Calculated properties

| Crystal | Space group | System | Functional | Remark | Result | experiment |
|---|---|---|---|---|---|---|
| cadmium aluminate | P-42m | - | B3PW91 | - | calculated minimum vertical band gap 4.416 eV | - |
| nickel ditelluride | R-3m | - | rVV10 | - | mass per unit volume 6.568 g cm⁻³; mean NN distance 2.621 Å; a 3.912 Å; c-axis length 17.96 Å; mean bond length between the Te site and its 3 nearest neighbours 2.621 Å | NiTe2 (CdI2 type, P-3m1): density 7.73 g/cm³ |
| Al5 B2 P7 | R3m | - | PET-OMAD-S (machine-learned potential) | without LO-TO splitting | top zone-centre optical mode 701 1/cm | - |
| N1 Nb1 Ta1 | P4/nmm | - | DFT-PBEsol | - | lowest zone-centre optic mode frequency (negative when imaginary) 100.0 1/cm | - |
| Fe1 Ni2 O6 Rh1 | R3 | R3 ordering, 50% unlike pairs | DFT-HSE06 | doubtful | maximum local spin moment 4.201 μ_B | - |
| Au2 Sc3 Zn4 | C2/m | - | r²SCAN+SOC | - | volume 17 Å³ per atom | - |
| TaRh3 | I4/mmm | - | DFT-PBEsol | - | near-Fermi-level density of states (DOS, window half-width ≈ 0.2 eV) 0.723 states/eV per atom; modulus of rigidity (Hill average) 156.2 GPa; aggregate Young's modulus Y (VRH) 397.1 GPa; elastic stiffness coefficient c11 430.3 GPa; elastic stiffness coefficient c12 223.1 GPa; elastic stiffness coefficient c13 212.4 GPa | - |
| Zr4SnS10 | C2/m | - | r²SCAN+D3(BJ) | - | mass per unit volume 3.898 g cm⁻³; mean NN distance 2.544 Å; a 31.88 Å; cell parameter along the b axis 3.663 Å; c-axis length 5.867 Å; angle between the a and c axes of the conventional cell 90.53 degrees | - |
| C2 Si1 Ta1 | P3m1 | -0.8% equibiaxial strain in (0001) | DFT-r2SCAN | - | near-Fermi-level density of states (DOS, window half-width ≈ 0.4 eV) 0.306 states/eV per atom; E_strain 2.250 meV atom⁻¹; mean in-plane stress (negative in compression) -3.617 GPa | - |
| Pd1 Si1 Te1 | Pca21 | +3% biaxial (100) strain at constant perpendicular cell length | DFT-PBEsol | - | E_strain 26.26 meV atom⁻¹; mean in-plane stress (negative in compression) 6.531 GPa | - |
| Al1 Co2 Ga1 Ir4 | P4/mmm | - | DFT-HSE06 | - | E_form -0.6 eV per atom | - |
| MgLa3N | Pmmm | -2% biaxial strain in the (010) plane | DFT-r2SCAN | - | a 3.632 Å; cell parameter along the b axis 5.240 Å; c-axis length 7.196 Å; mass per unit volume 5.518 g cm⁻³; mean NN distance 2.759 Å; minimum distance from N to its nearest neighbors 2.526 Å | - |
| Hf1 S3 Se3 Ti1 Zr1 | R3 | - | vdW-DF-C09 | - | calculated band gap 0.2 eV | - |
| C2 Ge3 Si5 | Cm | at 6 gigapascals | DFT-r2SCAN | - | maximum first-shell Si–neighbour separation r_max 2.318 Å; volumetric change -4.754 % | - |
| PuRuB4 | Cmmm | - | DFT-PBEsol | not the ground state | net spin moment 0.8 μB per atom | - |
| Ag1 As2 Ca2 Cu1 | P-6m2 | - | DFT-r2SCAN | - | mass per unit volume 5.227 g cm⁻³; mean NN distance 2.720 Å; a 4.326 Å; c-axis length 7.868 Å; mean bond length between the Cu site and its 3 nearest neighbours 2.498 Å | - |
| Cd2SiGeP3Bi | P1 | - | TPSSh | - | calculated minimum vertical band gap 0.955 eV | - |
| aluminum selenide | Pna21 | at 6 gigapascals | DFT-PBEsol | doubtful | CBM effective mass 0.37 mₑ | - |
| paramontroseite vanadium dioxide | Pnma | -0.8% equibiaxial strain in (010) | DFT-r2SCAN | - | calculated band gap 0.0 eV | unstrained VO2 (monoclinic M1, P21/c): optical gap 0.6 eV (insulating phase) |
| delafossite copper gallium oxide | - | uniaxial ε_[11-20] = +1.5%, ε⊥ = 0 | DFT-r2SCAN | doubtful | mh* (harmonic average over directions) 1.645 mₑ | - |
| 2H-tungsten ditelluride | - | at 2 gigapascals | r²SCAN+rVV10 | - | a 3.514 Å; c-axis length 13.83 Å; mass per unit volume 9.854 g cm⁻³; mean NN distance 2.716 Å; minimum distance from W to its nearest neighbors 2.716 Å; maximum first-shell W–neighbour separation r_max 2.716 Å | WTe2 (orthorhombic, Pmn21) at ambient pressure: density 9.43 g/cm³ (298 K) |
| Pd1 Se6 V2 | C2/m | - | SevenNet-l3i5 (machine-learned potential) | doubtful: it includes the strain energy of another functional's geometry | E_form -0.5 eV per atom | - |
| Fe1 In5 | I4/mcm | - | DFT-r2SCAN | - | aggregate shear-wave velocity VS 1.706 km s⁻¹; ΘD (elastic) 199.6 K | - |
| Cd3 Mg2 S4 Se1 | I-4m2 | - | DFT-r2SCAN | without LO-TO splitting | top zone-centre optical mode 364 1/cm | - |
| Sc5Ga3 | P4/mmm | - | MACE-MPA-0 (machine-learned potential) | doubtful: it relaxed to a cell whose proportions differ from the given one's by over 8% | volume 21 Å³ per atom | - |
| Fe1 Hf1 Ni1 Si2 | I-4m2 | - | PET-OMat-S (machine-learned potential) | - | E_form -0.7 eV per atom | - |
| Be1 Mn1 Te2 | I-42d | - | DFT-r2SCAN | - | net spin moment 0.0 μB per atom | - |
| Cd3 Pd4 | R-3 | constrained to the Pd4In3 lattice | DFT-HSE06 | - | near-Fermi-level density of states (DOS, window half-width ≈ 0.4 eV) 0.299 states/eV per atom | - |
| UIr3B2 | P6/mmm | - | DFT-HSE06 | - | calculated band gap 0.0 eV | UIr3B2 (phase not stated): band gap 0 eV (a metal, no gap) |
| NbCr3CN3 | P3m1 | - | DFT (LDA) | - | calculated band gap 0.0 eV | - |
| Br1 I1 Na2 | Imma | - | PBEsol+D3 | - | bulk modulus K 22 GPa | - |
| Hf1 Nb2 P1 | Cmcm | +3% equibiaxial strain in (001) | DFT-r2SCAN | - | calculated band gap 0.0 eV | - |